Q: What does PBE+D3(BJ) give for ReSTe in R3m (at 2 GPa)?
A: The lattice constant a is 3.216 Å, the lattice constant c is 19.30 Å, the density is 9.968 g/cm³, the mean distance to the nearest neighbour is 2.494 Å and the mean distance from the Re site to its 6 nearest neighbours is 2.566 Å.

Task: estimate the DFT (PBE) result for InGa3O6 in R3 (uniaxial ε_[0001] = +2.4%, ε⊥ = 0).
Answer: energy relative to the unstrained cell 5.115 meV/atom and uniaxial stress, positive in tension 6.265 GPa